First-principles data

At the DFT (r2SCAN) level, Mn_i diffusion in m-O2Zr (path: the lowest for long-range travel along one line, charge +3) (remark: a rival form or path lies close; the supercell may bias an open shell's anisotropy; not checked against measurements) shows a lowest principal value of the elastic dipole difference, saddle point minus orientation-averaged ground state (positive = expansive) of -0.1 eV, an intermediate principal value of the saddle-point elastic dipole tensor relative to the orientation-averaged ground state (positive = expansive) of 10.4 eV and a largest eigenvalue of ΔPij = Pij(saddle) − ⟨Pij(ground state)⟩ averaged over orientations (positive for lattice expansion) of 20.5 eV.
At the DFT-PBEsol level, He_i diffusion in Si (path: the lowest for long-range travel, charge 0) (remark: the same calculation in r2SCAN missed its lab check) shows a lowest principal value of the elastic dipole difference, saddle point minus orientation-averaged ground state (positive = expansive) of -2.7 eV, an intermediate principal value of the saddle-point elastic dipole tensor relative to the orientation-averaged ground state (positive = expansive) of 3.0 eV and a largest eigenvalue of ΔPij = Pij(saddle) − ⟨Pij(ground state)⟩ averaged over orientations (positive for lattice expansion) of 3.0 eV.
According to DFT-PBEsol, F_i diffusion in NTi (path: the lowest for long-range travel) (remark: not checked against measurements) has a lowest principal value of the elastic dipole difference, saddle point minus orientation-averaged ground state (positive = expansive) of -17.9 eV, an intermediate principal value of the saddle-point elastic dipole tensor relative to the orientation-averaged ground state (positive = expansive) of 10.6 eV and a largest eigenvalue of ΔPij = Pij(saddle) − ⟨Pij(ground state)⟩ averaged over orientations (positive for lattice expansion) of 19.4 eV.
At the DFT-PBEsol level, vacancy-mediated vanadium diffusion on the aluminum sublattice in Al (path: the lowest for long-range travel) (remark: this method missed its lab check) shows a lowest principal value of the elastic dipole difference, saddle point minus orientation-averaged ground state (positive = expansive) of -1.5 eV, an intermediate principal value of the saddle-point elastic dipole tensor relative to the orientation-averaged ground state (positive = expansive) of 2.1 eV and a largest eigenvalue of ΔPij = Pij(saddle) − ⟨Pij(ground state)⟩ averaged over orientations (positive for lattice expansion) of 7.7 eV.
According to DFT-PBEsol, Re migration by the vacancy mechanism in hcp Ru [P63/mmc] (path: the lowest for long-range travel, on Ru's site, paired with a vacancy of Ru) (remark: a rival form or path lies close; this method missed its lab check) has a lowest principal value of the elastic dipole difference, saddle point minus orientation-averaged ground state (positive = expansive) of 0.8 eV, an intermediate principal value of the saddle-point elastic dipole tensor relative to the orientation-averaged ground state (positive = expansive) of 1.4 eV and a largest eigenvalue of ΔPij = Pij(saddle) − ⟨Pij(ground state)⟩ averaged over orientations (positive for lattice expansion) of 14.2 eV.
At the hybrid DFT (HSE06) level, Be_i diffusion in OZn (path: the lowest for long-range travel within one plane, charge +2) (remark: not checked against measurements) shows a lowest principal value of the elastic dipole difference, saddle point minus orientation-averaged ground state (positive = expansive) of -6.1 eV, an intermediate principal value of the saddle-point elastic dipole tensor relative to the orientation-averaged ground state (positive = expansive) of -1.3 eV and a largest eigenvalue of ΔPij = Pij(saddle) − ⟨Pij(ground state)⟩ averaged over orientations (positive for lattice expansion) of -0.5 eV.
According to hybrid DFT (HSE06), P_i diffusion in GaN (path: the lowest for long-range travel within one plane, charge +3) (remark: not checked against measurements) has a lowest principal value of the elastic dipole difference, saddle point minus orientation-averaged ground state (positive = expansive) of -15.6 eV, an intermediate principal value of the saddle-point elastic dipole tensor relative to the orientation-averaged ground state (positive = expansive) of 5.5 eV and a largest eigenvalue of ΔPij = Pij(saddle) − ⟨Pij(ground state)⟩ averaged over orientations (positive for lattice expansion) of 19.0 eV.
At the DFT (r2SCAN) level, silver vacancy diffusion in Ag (path: a nearest-neighbour hop) (remark: the same calculation in PBEsol missed its lab check) shows a lowest principal value of the elastic dipole difference, saddle point minus orientation-averaged ground state (positive = expansive) of 0.0 eV, an intermediate principal value of the saddle-point elastic dipole tensor relative to the orientation-averaged ground state (positive = expansive) of 0.6 eV and a largest eigenvalue of ΔPij = Pij(saddle) − ⟨Pij(ground state)⟩ averaged over orientations (positive for lattice expansion) of 5.2 eV.
At the DFT (r2SCAN) level, v_Mg-mediated Na_Mg diffusion in MgO (path: the lowest for long-range travel, charge -3) (remark: the pair may not be bound; a rival form or path lies close; not checked against measurements) shows a lowest principal value of the elastic dipole difference, saddle point minus orientation-averaged ground state (positive = expansive) of -2.1 eV, an intermediate principal value of the saddle-point elastic dipole tensor relative to the orientation-averaged ground state (positive = expansive) of -2.0 eV and a largest eigenvalue of ΔPij = Pij(saddle) − ⟨Pij(ground state)⟩ averaged over orientations (positive for lattice expansion) of 16.0 eV.
At the RPBE level, v_Zr-mediated Ta_Zr diffusion in rocksalt NZr (path: the lowest for long-range travel) (remark: a rival form or path lies close; not checked against measurements) shows a lowest principal value of the elastic dipole difference, saddle point minus orientation-averaged ground state (positive = expansive) of 6.9 eV, an intermediate principal value of the saddle-point elastic dipole tensor relative to the orientation-averaged ground state (positive = expansive) of 9.9 eV and a largest eigenvalue of ΔPij = Pij(saddle) − ⟨Pij(ground state)⟩ averaged over orientations (positive for lattice expansion) of 27.3 eV.
According to DFT-PBEsol, B_i diffusion in AsGa (path: the lowest for long-range travel, charge -1) (remark: a rival form or path lies close; the same calculation in r2SCAN missed its lab check) has a lowest principal value of the elastic dipole difference, saddle point minus orientation-averaged ground state (positive = expansive) of -0.1 eV, an intermediate principal value of the saddle-point elastic dipole tensor relative to the orientation-averaged ground state (positive = expansive) of 0.1 eV and a largest eigenvalue of ΔPij = Pij(saddle) − ⟨Pij(ground state)⟩ averaged over orientations (positive for lattice expansion) of 3.5 eV.
According to DFT-PBEsol, F_i diffusion in rocksalt CTi (path: the lowest for long-range travel) (remark: a rival form or path lies close; not checked against measurements) has a lowest principal value of the elastic dipole difference, saddle point minus orientation-averaged ground state (positive = expansive) of -7.0 eV, an intermediate principal value of the saddle-point elastic dipole tensor relative to the orientation-averaged ground state (positive = expansive) of 10.1 eV and a largest eigenvalue of ΔPij = Pij(saddle) − ⟨Pij(ground state)⟩ averaged over orientations (positive for lattice expansion) of 11.1 eV.
At the DFT-PBEsol level, N_i diffusion in C54-Si2Ti (path: the lowest for long-range travel along one line) (remark: a rival form or path lies close; not checked against measurements) shows a lowest principal value of the elastic dipole difference, saddle point minus orientation-averaged ground state (positive = expansive) of -6.0 eV, an intermediate principal value of the saddle-point elastic dipole tensor relative to the orientation-averaged ground state (positive = expansive) of -1.5 eV and a largest eigenvalue of ΔPij = Pij(saddle) − ⟨Pij(ground state)⟩ averaged over orientations (positive for lattice expansion) of 4.5 eV.
According to RPBE, v_Au-mediated Ag_Au diffusion in Au (path: the lowest for long-range travel) (remark: a rival form or path lies close; the same calculation in PBEsol missed its lab check) has a lowest principal value of the elastic dipole difference, saddle point minus orientation-averaged ground state (positive = expansive) of 0.5 eV, an intermediate principal value of the saddle-point elastic dipole tensor relative to the orientation-averaged ground state (positive = expansive) of 1.9 eV and a largest eigenvalue of ΔPij = Pij(saddle) − ⟨Pij(ground state)⟩ averaged over orientations (positive for lattice expansion) of 5.2 eV.
At the hybrid DFT (HSE06) level, Ni_i diffusion in A-type La2O3 (path: the lowest for long-range travel within one plane, charge 0) (remark: not checked against measurements) shows a lowest principal value of the elastic dipole difference, saddle point minus orientation-averaged ground state (positive = expansive) of -9.7 eV, an intermediate principal value of the saddle-point elastic dipole tensor relative to the orientation-averaged ground state (positive = expansive) of -7.7 eV and a largest eigenvalue of ΔPij = Pij(saddle) − ⟨Pij(ground state)⟩ averaged over orientations (positive for lattice expansion) of 0.7 eV.
At the DFT (r2SCAN) level, v_O-mediated C_O diffusion in wurtzite BeO [P63mc] (path: the lowest for long-range travel within one plane, charge 0) (remark: a rival form or path lies close; not checked against measurements) shows a lowest principal value of the elastic dipole difference, saddle point minus orientation-averaged ground state (positive = expansive) of -5.6 eV, an intermediate principal value of the saddle-point elastic dipole tensor relative to the orientation-averaged ground state (positive = expansive) of 8.9 eV and a largest eigenvalue of ΔPij = Pij(saddle) − ⟨Pij(ground state)⟩ averaged over orientations (positive for lattice expansion) of 13.7 eV.